DFT results

According to HSE06 hybrid DFT, the Te_As-O_As complex in zinc-blende gallium arsenide (F-43m) (charge +1, spin 1/2, about C1 symmetry, nucleus: As with 4 Ga at 2.42 to 2.46 Å, 2.46 Å from the atom with the most spin) (remark: this charge is never the stable one; the isotropic part lacks core polarization; in a test radical the isotropic part was over 25% off the all-electron value) has an isotropic ⁷⁵As hyperfine coupling a of 79.0 MHz and an axial ⁷⁵As hyperfine coupling b (A∥ = a + 2b) of 16.0 MHz.